| Crystal | Space group | System | Functional | Remark | Result |
|---|---|---|---|---|---|
| potassium tantalate (KTaO3) | C2/m | neutral Li interstitial, 30 atoms per supercell, pure elements as reference | r2SCAN | - | E_f 0.49 eV |
| TiAu2 | I4/mmm | Al at the Au position, 1 out of 18 | PBEsol+DMFT | - | largest screened d-shell local moment in the paramagnetic phase 0.534 μB; highest instantaneous on-site magnetic moment of the d electrons 1.711 μB |
| Y3Cu8Ga | Cm | Ta at the Y position (next to 12 Cu, 1 Ga and 3 Y), 1 out of 9 | BEEF-vdW | doubtful: it includes the strain energy of another functional's geometry | substitution energy 1.97 eV |
| Nb6SnSe8 | P-3 | S at the Se position (6-fold site), 1 out of 16 | MACE-MPA-0 (machine-learned potential) | - | substitution energy -0.45 eV |
| ordered Ta0.5Nb0.5S2 | I41md | - | LDA | doubtful: it includes the strain energy of another functional's geometry | formation energy referenced to the P42/mnm phases of NbS2 and TaS2 -2.801 meV per atom |
| Sc4Pt2AgZn | R-3m | - | r2SCAN | - | volume per atom 18.3 Å³ per atom |
| ordered Hf0.5Zr0.5S2 | C2/m | 2D sheet, thickness of 2 layers | HISS | - | calculated lowest direct bandgap 2.402 eV |
| Ta2W | I4/mmm | (001) slab, film thickness 19.5 Å | PET-OMat-S (machine-learned potential) | - | γ_surf 2.69 J m⁻² |
| Hf3Ti2S4Se6 | - | 2D sheet | HISS | doubtful | calculated largest eigenvalue gap in the neighborhood of the Fermi level 1.309 eV; calculated energy separation between the highest filled and lowest empty states 1.309 eV |
| IrRh4In5 | P4/mmm | (110) slab, film thickness 8.8 Å | r2SCAN | - | electronic density of states near the Fermi level (within about 0.2 eV) 0.509 states/eV per atom |
| Zn7S2Te5 | R3m | - | HSE06 | - | cell length a 4.210 Å; unit-cell parameter c 72.09 Å |
| Y3Sc5C2N2S4 | Cm | - | PBEsol | - | formation energy per atom -1.70 eV atom⁻¹ |
| Rb3LuF6 | C2/m | - | r²SCAN+SOC | doubtful: it includes the strain energy of another functional's geometry | formation energy per atom -3.54 eV atom⁻¹ |
| MnSe2O5 | C2/c | neutral Se interstitial, 32 atoms per supercell, pure elements as reference | LDA | doubtful: it includes the strain energy of another functional's geometry | E_f 1.99 eV |
| Mg2MnGaN4 | Pmn21 | - | HSE06 | - | calculated VBM–CBM gap 1.64 eV |
| MgCd3SeTe3 | Pm | - | HSE06 | - | formation energy per atom -0.74 eV atom⁻¹ |
| Mg3Ga | Pm-3m | - | v2-sregTM | - | calculated VBM–CBM gap 0.00 eV |
| Mo2Sn2Se5S3 | Pm | - | r²SCAN+rVV10 | - | calculated VBM–CBM gap 0.00 eV |
| LiZrRhSn | F-43m | Co substituting for Rh, 1 in 8 | AM05 | - | calculated largest eigenvalue gap in the neighborhood of the Fermi level 1.137 eV; calculated energy separation between the highest filled and lowest empty states 1.137 eV |
| Cr4InGeC2 | P-6m2 | neutral In interstitial, 32-atom cell, from the pure elements | r2SCAN | doubtful | E_f 5.55 eV |
| Y2MnS4 | I41/amd | Zr at the Y position, 1 out of 8 | LDA | doubtful: the moment doesn't fit the electron count, so bands are partly filled on this k-mesh | net magnetic moment of the simulation cell (spin only) 19.22 μB; largest on-site spin moment 4.629 μB |
| MgLaPtGe2 | I-4m2 | Co at the Pt position, 1 out of 5 | HSE06 | - | substitution energy 2.59 eV |
| Pt3Si | C2/m | Mn at the Si position, 1 out of 8 | r2SCAN | - | electronic density of states near the Fermi level (within about 0.4 eV) 0.399 states/eV per atom; spin polarisation in the vicinity of the Fermi level 1.96 %; net magnetic moment of the simulation cell (spin only) 4.942 μB; largest on-site spin moment 4.151 μB |
| Ba2Mg2AsPO | Cmcm | - | M06-SX | doubtful: it includes the strain energy of another functional's geometry | formation energy referenced to the I4/mmm phases of Ba2Mg2As2O and Ba2Mg2P2O 2.764 meV per atom |